Calculated properties

GGA-PBE gives HfO₆Pb₂Ru (I4/m, tetragonal) (biaxially strained by -2.4% in the (110) plane) a net moment of 0.20 μB per atom.

PET-OMAD-S+D3(BJ) (machine-learned potential) predicts that AsPSeTe₂ (R3m, rhombohedral) has an elastic constant C44 of 32.58 GPa, a Poisson's ratio (Hill average) of 0.301, a longitudinal speed of sound in a polycrystal of 3.757 km/s, a transverse speed of sound in a polycrystal of 2.004 km/s and an elastic Debye temperature of 234.5 K.